Computed values

PET-MAD-S 1.6 (machine-learned potential) gives In4 S1 Sn2 Te1 (I-4) a formation enthalpy of -0.24 eV per atom.

r²SCAN predicts that Pd2 Pt1 Se6 (R-3) has a calculated band gap E<sub>g</sub> of 0.00 eV.

DFT-LDA gives Ti<sub>2</sub>InC MAX phase ([0001] axis strained by -2.25%, remaining dimensions unchanged) a N(E) within ~0.2 eV of E<sub>F</sub> of 0.304 states/eV per atom, an E(ε) − E(0) of 6.886 meV/atom and a uniaxial normal stress (compression negative) of -6.737 GPa.

r²SCAN predicts that Hg4 S2 Se1 Te1 (R3m) (remark: without LO-TO splitting) has a top zone-centre optical mode of 267 1/cm.